Computed values

Compound & Space group & Method & Lowest optical phonon frequency at Γ (imaginary shown as negative) [1/cm] \\
\hline
Y3Zn2Al3 & Cmcm & DFT (PBEsol) & 55.13 \\
ScAg$_2$Zn & #99 & DFT (PBEsol) & 117.2 \\
SrGa$_2$Al & #62 & PET-MAD-S 1.6 (machine-learned potential) & 54.74 \\
TiNi$_8$ & #139 & DFT (PBEsol) & 181.7 \\
Ta$_3$Ni$_4$ & #139 & MACE-MPA-0 (machine-learned potential) & 71.73 \\
ZrTiMoPd & F-43m & SevenNet-0 (machine-learned potential) & 64.85 \\
YSc2N & R-3m & DFT (PBEsol) & 49.25 \\
YAuSi & #189 & PET-OMat-S (machine-learned potential) & 46.95 \\